Calculated properties

We ran HSE06 on r2SCAN geometries on an O atom (bonded to 2 In and 1 Zn; 3.96 Å from the defect) at interstitial H (charge -1; as H on metal; nearest metals Ga at 1.5 Å, Ga at 2.5 Å, Zn at 2.8 Å, Ga at 3.3 Å and Ga at 3.4 Å) in low-density amorphous InGaZnO4 (5.53 g/cm³) (remark: such values missed their lab check; a learned potential made the glass; usually not the lowest form at this charge; includes a lasting rearrangement of the glass) and found that its C_Q(¹⁷O) is 5.37 MHz.